crystal, space group, functional, formation energy per atom [eV/atom]
BiSb3TeS5, Pm, GGA-PBEsol, -0.25